Computed values

polar orthorhombic (Pca21) Hf0.5Zr0.5O2 with Be on 3.12% of the cation sites and compensating vacancies on 1.56% of the O sites (epitaxial constraint: polar phase (001), biaxial strain +2%, orientation of lowest energy for this phase, 1 SQS, Zr16Hf15BeO63) was studied in HSE06 on r2SCAN+rVV10 geometries (remark: not checked against measurements), where its shift of the highest occupied level from its position in the polar Pca2_1 film, using anion alignment equals -0.04 eV and its E_CBM − E_CBM(polar Pca21 film), aligned at the anions equals 0.05 eV.
tetragonal (P42/nmc) HfO2 with Al on 12.5% of the cation sites and compensating vacancies on 3.12% of the O sites (clamped to the polar phase's (001) plane at 0% biaxial strain, in its own lowest orientation, one quasi-random Hf28Al4O62 cell) was studied in HSE06 on r2SCAN+rVV10 geometries (remark: not checked against measurements; a more distorted form of the stress-free polar phase is lower; the tetragonal cell is distorted, and is tetragonal only on average), where its shift of the highest occupied level from its position in the polar Pca2_1 film, using anion alignment equals -0.03 eV and its E_CBM − E_CBM(polar Pca21 film), aligned at the anions equals 0.39 eV.
antipolar orthorhombic (Pbca) ZrO2 with La on 6.25% of the cation sites and compensating vacancies on 1.56% of the O sites (clamped to the polar phase's (001) plane at +1% biaxial strain, in its own lowest orientation, one quasi-random Zr30La2O63 cell) was studied in HSE06 on r2SCAN+rVV10 geometries (remark: not checked against measurements), where its shift of the highest occupied level from its position in the polar Pca2_1 film, using anion alignment equals -0.06 eV and its E_CBM − E_CBM(polar Pca21 film), aligned at the anions equals 0.13 eV.